InAs (F-43m) with Te on 6.25% of the As sites (1.1×10²¹ cm⁻³), periodic array of neutral dopants, at the undoped r2SCAN+rVV10 lattice, no spin-orbit coupling by HSE06 on r2SCAN geometries (remark: not checked against measurements) → rigid-band Fermi level above the CBM of the pristine host at the same electron density 1.501 eV, g(EF) of the undoped host in the rigid-band model at equal electron concentration 5e+21 per eV per cm³
GaAs (F-43m) with Sn on 6.25% of the Ga sites (1.4×10²¹ cm⁻³), periodic array of neutral dopants, at the undoped r2SCAN lattice, no spin-orbit coupling by TASK on r2SCAN geometries (remark: not checked against measurements; the Fermi level is uncertain; the sampled k-points may miss some valleys) → Fermi level relative to the conduction band minimum 0.715 eV
Ge (Fd-3m) with Bi on 0.463% of the Ge sites (2.0×10²⁰ cm⁻³), periodic array of neutral dopants, at the undoped r2SCAN lattice, no spin-orbit coupling, conduction band edge taken at L by r²SCAN (remark: not checked against measurements) → rigid-band Fermi level above the CBM of the pristine host at the same electron density 0.211 eV, g(EF) of the undoped host in the rigid-band model at equal electron concentration 1.6e+21 per eV per cm³
crystalline germanium (Fd-3m) with 8.1×10²⁰ cm⁻³ of bismuth impurities occupying 1.85% of the lattice sites, periodic array of neutral dopants, at the undoped r2SCAN lattice, no spin-orbit coupling, conduction band edge taken at L by HSE06 on r2SCAN geometries (remark: not checked against measurements; the sampled k-points may miss some valleys) → EF relative to the CB edge (undoped host, equal number of excess electrons, jellium countercharge) 0.435 eV
P63mc phase of ZnO incorporating 1.2×10²¹ Al atoms per cm³ in place of 2.78% of its Zn atoms, periodic array of neutral dopants, at the undoped r2SCAN lattice, no spin-orbit coupling by r²SCAN (remark: not checked against measurements) → rigid-band Fermi level above the CBM of the pristine host at the same electron density 1.216 eV, g(EF) of the undoped host in the rigid-band model at equal electron concentration 2e+21 per eV per cm³
SnO2 (P42/mnm) heavily doped with Nb to 1.1×10²¹ cm⁻³ (4.17% substitution of Sn), periodic array of neutral dopants, at the undoped r2SCAN lattice, no spin-orbit coupling by LAK on r2SCAN geometries (remark: not checked against measurements; dopant states pin the Fermi level, so the carrier count is an estimate) → rigid-band Fermi level above the CBM of the pristine host at the same electron density 0.334 eV, g(EF) of the undoped host in the rigid-band model at equal electron concentration 5.6e+20 per eV per cm³
SnO2 (P42/mnm) heavily doped with As to 1.7×10²¹ cm⁻³ (6.25% substitution of Sn), periodic array of neutral dopants, at the undoped r2SCAN lattice, no spin-orbit coupling by TASK on r2SCAN geometries (remark: not checked against measurements) → EF relative to the CB edge (undoped host, equal number of excess electrons, jellium countercharge) 1.505 eV
R3m InGaZnO4 with Lu substituted for 6.25% of the Zn atoms (7.7×10²⁰ cm⁻³), crystal with Ga and Zn in separate layers, periodic array of neutral dopants, at the undoped r2SCAN lattice, no spin-orbit coupling by LAK on r2SCAN geometries (remark: not checked against measurements) → rigid-band Fermi level above the CBM of the pristine host at the same electron density 0.971 eV, g(EF) of the undoped host in the rigid-band model at equal electron concentration 1.5e+21 per eV per cm³
GaN (P63mc) with Ge on 2.78% of the Ga sites (1.2×10²¹ cm⁻³), periodic array of neutral dopants, at the undoped r2SCAN lattice, no spin-orbit coupling by TASK on r2SCAN geometries (remark: not checked against measurements) → EF relative to the CB edge (undoped host, equal number of excess electrons, jellium countercharge) 1.334 eV
hexagonal SiC (4H, P6₃mc) with 1.3×10²¹ N atoms/cm³ occupying 2.78% of the C positions, periodic array of neutral dopants, site beside 4 Si (hexagonal), at the undoped r2SCAN lattice, site symmetry 3m, no spin-orbit coupling by HSE06 on r2SCAN geometries (remark: not checked against measurements; another form is close in energy, and other methods may prefer it) → Fermi level relative to the conduction band minimum 0.324 eV
crystalline silicon (Fd-3m) with 2.3×10²⁰ cm⁻³ of arsenic impurities occupying 0.463% of the lattice sites, periodic array of neutral dopants, at the undoped r2SCAN lattice, no spin-orbit coupling by TASK on r2SCAN geometries (remark: not checked against measurements) → Fermi level relative to the conduction band minimum 0.124 eV
GaN (P63mc) with Se on 2.08% of the N sites (9.2×10²⁰ cm⁻³), periodic array of neutral dopants, at the undoped r2SCAN lattice, no spin-orbit coupling by r²SCAN (remark: not checked against measurements) → rigid-band Fermi level above the CBM of the pristine host at the same electron density 1.173 eV, g(EF) of the undoped host in the rigid-band model at equal electron concentration 1.7e+21 per eV per cm³
3C-SiC (F-43m) with As on 3.12% of the Si sites (1.5×10²¹ cm⁻³), periodic array of neutral dopants, at the undoped r2SCAN lattice, no spin-orbit coupling by LAK on r2SCAN geometries (remark: not checked against measurements) → EF relative to the CB edge (undoped host, equal number of excess electrons, jellium countercharge) 0.631 eV
heavily silicon-doped β-Ga2O3 (C2/m) with dopants occupying 4.17% of the gallium sites (1.6×10²¹ atoms/cm³), periodic array of neutral dopants, site beside 4 O, at the undoped r2SCAN lattice, site symmetry m, no spin-orbit coupling by HSE06 on r2SCAN geometries (remark: not checked against measurements) → EF relative to the CB edge (undoped host, equal number of excess electrons, jellium countercharge) 1.434 eV
P63mc phase of GaN incorporating 1.2×10²¹ O atoms per cm³ in place of 2.78% of its N atoms, periodic array of neutral dopants, at the undoped r2SCAN lattice, no spin-orbit coupling by LAK on r2SCAN geometries (remark: not checked against measurements) → rigid-band Fermi level above the CBM of the pristine host at the same electron density 1.299 eV, g(EF) of the undoped host in the rigid-band model at equal electron concentration 2e+21 per eV per cm³
SiGe (F-43m) with Sb on 1.56% of the Si sites (3.7×10²⁰ cm⁻³), ordered alloy, periodic array of neutral dopants, at the undoped r2SCAN lattice, no spin-orbit coupling by HSE06 on r2SCAN geometries (remark: not checked against measurements) → rigid-band Fermi level above the CBM of the pristine host at the same electron density 0.155 eV, g(EF) of the undoped host in the rigid-band model at equal electron concentration 3.6e+21 per eV per cm³
hexagonal SiC (4H, P6₃mc) with 1.0×10²¹ N atoms/cm³ occupying 2.08% of the C positions, periodic array of neutral dopants, site beside 4 Si (quasi-cubic), at the undoped r2SCAN lattice, site symmetry 3m, no spin-orbit coupling by HSE06 on r2SCAN geometries (remark: not checked against measurements; another form is close in energy, and other methods may prefer it) → Fermi level relative to the conduction band minimum 0.351 eV
InGaZnO4:W (R3m, 11.1% substitution on the Ga site, [W] = 1.4×10²¹ cm⁻³), crystal with Ga and Zn in separate layers, periodic array of neutral dopants, at the undoped r2SCAN lattice, site symmetry m, no spin-orbit coupling by r²SCAN (remark: not checked against measurements; another form is close in energy, and other methods may prefer it) → Fermi level relative to the conduction band minimum 1.293 eV
SiGe (F-43m) with Bi on 1.56% of the Si sites (3.7×10²⁰ cm⁻³), ordered alloy, periodic array of neutral dopants, at the undoped r2SCAN lattice, no spin-orbit coupling by LAK on r2SCAN geometries (remark: not checked against measurements) → EF relative to the CB edge (undoped host, equal number of excess electrons, jellium countercharge) 0.145 eV
InGaZnO4:Zr (R3m, 11.1% substitution on the In site, [Zr] = 1.4×10²¹ cm⁻³), crystal with Ga and Zn in separate layers, periodic array of neutral dopants, at the undoped r2SCAN lattice, no spin-orbit coupling by HSE06 on r2SCAN geometries (remark: not checked against measurements) → rigid-band Fermi level above the CBM of the pristine host at the same electron density 1.329 eV, g(EF) of the undoped host in the rigid-band model at equal electron concentration 2e+21 per eV per cm³
F-43m InAs containing 2.8×10²⁰ cm⁻³ of Te_As defects (1.56% of As sites), periodic array of neutral dopants, at the undoped r2SCAN+rVV10 lattice, no spin-orbit coupling by TASK on r2SCAN geometries (remark: not checked against measurements; the sampled k-points may miss some valleys) → EF relative to the CB edge (undoped host, equal number of excess electrons, jellium countercharge) 1.133 eV
InGaZnO4 (R3m) with Si on 11.1% of the Ga sites (1.4×10²¹ cm⁻³), crystal with Ga and Zn in separate layers, periodic array of neutral dopants, at the undoped r2SCAN lattice, no spin-orbit coupling by HSE06 on r2SCAN geometries (remark: not checked against measurements) → EF relative to the CB edge (undoped host, equal number of excess electrons, jellium countercharge) 1.374 eV
Si (Fd-3m) with As on 1.56% of the Si sites (7.7×10²⁰ cm⁻³), periodic array of neutral dopants, at the undoped r2SCAN lattice, no spin-orbit coupling by TASK on r2SCAN geometries (remark: not checked against measurements) → rigid-band Fermi level above the CBM of the pristine host at the same electron density 0.247 eV, g(EF) of the undoped host in the rigid-band model at equal electron concentration 5.8e+21 per eV per cm³
Si3Ge:Sb (P-4m2, 4.17% of Si sites, [Sb] = 1.5×10²¹ cm⁻³), ordered alloy, periodic array of neutral dopants, site beside 2 Si and 2 Ge, at the undoped r2SCAN lattice, site symmetry mm2, no spin-orbit coupling by TASK on r2SCAN geometries (remark: not checked against measurements; another form is close in energy, and other methods may prefer it; the sampled k-points may miss some valleys) → EF relative to the CB edge (undoped host, equal number of excess electrons, jellium countercharge) 0.622 eV